Calculated properties

Calculations on an unsupported (112) nanosheet comprising 8 cationic layers of t-HfO$_{2}$ (P42/nmc) (both surfaces with 3 × (2 F in place of one O) per 36 Å² cell each, indexed to a 3.6 Å × 3.6 Å × 5.2 Å cell) with r²SCAN+rVV10 (remark: not checked against measurements; it may have no barrier to the lower form; only metastable) yield an average F–cation bond length for F coordinated by 2 cations in the film interior of 2.18 Å and a Bader charge of interior F coordinated by 2 cations, averaged of -0.80 e.